Computed values

HSE06 ΔSCF on r²SCAN geometries gives a Ga atom (neighbours O at 1.82, 1.83 and 1.86 Å; H at 1.60 Å; nearest metal Ga at 2.95 Å; 1.6 Å from the defect) at an O vacancy holding two H (charge 0; as two H on metals; the missing O was bonded to 2 Ga and 1 Zn; nearest metals Ga at 1.7 Å, Ga at 1.9 Å, Zn at 2.0 Å, Zn at 3.0 Å and Ga at 3.1 Å) in amorphous gallium zinc oxide with an atomic Ga:Zn ratio of 2:1 (remark: not checked against measurements; a learned potential made the glass) a core-electron binding energy shift ΔCEBE of Ga 2p from the Ga mean in the defect-free film of -0.08 eV.